Simulation summary

With HSE06+D3, we obtain for GaBNAs [P-6m2] (external pressure of 1 GPa) a lattice constant a of 3.262 Å, a density of 4.413 g/cm³, a mean distance to the nearest neighbour of 1.883 Å, a shortest distance from As to its first shell of neighbours of 1.883 Å, a longest distance from As to its first shell of neighbours of 1.883 Å and a change in volume of -4.558 %. With r²SCAN, we obtain for Pb3Sn2Si3 [Cmm2] ((001)-plane biaxial strain: +1%) a lattice constant a of 8.864 Å, a lattice constant b of 8.958 Å, a lattice constant c of 6.302 Å, a density of 6.261 g/cm³, a mean distance to the nearest neighbour of 2.606 Å and a shortest distance from Si to its first shell of neighbours of 2.456 Å.